Simulation summary

hybrid DFT (HSE06) predicts that Te3Se8IO3 [P1] (middle pair) has a calculated widest gap near the Fermi level of 1.638 eV and a calculated gap between filled and empty levels of 1.638 eV.
hybrid DFT (HSE06) gives the (11-20) surface of Cd2Zn2S3Te [R3m] (4.0 Å film) an electron affinity of 3.13 eV.